{"compound": "AsGaSe2Te", "space_group": "R3m", "system": "on the lattice of InGaSe2Te", "method": "vdW-DF-C09", "calculated band gap [eV]": 0.17}